a learned potential run on Cd2In3O12Sn3 (space group #146), pair: In Sn finished: lowest two-atom swap energy from a machine-learned potential (MLIP-relaxed cells, no DFT relaxation) = -0.30 eV, E(lowest other ordering) − E(crystal) from an ML potential (ML-relaxed cells without DFT relaxation, smallest cells only unless clearly negative in another) = -5 meV per atom